Simulation summary

Task: estimate the PET-OMAD-S (machine-learned potential) result for Ba₂CaZn [Cmm2].
Answer: highest zone-centre vibration of the computed cell 141.9 cm⁻¹

Task: estimate the HSE06 hybrid DFT result for Y₂Sc₃In₂N₇ [R3m] (biaxial ε_∥ = -4.5%, (0001) plane).
Answer: theoretical smallest direct gap 1.858 eV, energy relative to the unstrained cell 78.13 meV/atom and mean in-plane stress, positive in tension -23.77 GPa

Q: What does HISS+SOC give for K₂YBiS₄ [P2/m] (uniaxial strain ε = +0.75% along [100])?
A: The theoretical band gap is 2.52 eV.

Task: estimate the DFT (PBEsol) result for Fe₂Co₃Sn [P3̄m1] (using the Fe₂Co₃Ge cell parameters) (remark: without LO-TO splitting).
Answer: top optical phonon 339 cm⁻¹